DFT results

[r²SCAN] TlY2CsSe4 (11-20) [P-6m2, No. 187], 6.2 Å film: VBM depth below vacuum = 4.22 eV